Calculated properties

Formula & Case & Functional & Remark & Broken backbonds per supercell \\
\hline
Cl-terminated Ge(111) (one Cl per top Ge) with 0.8 O per nm² adsorbed & 1.25 nm² cell & r2SCAN+rVV10 & a rebuilt layer, which a real surface needn't reach & 1 \\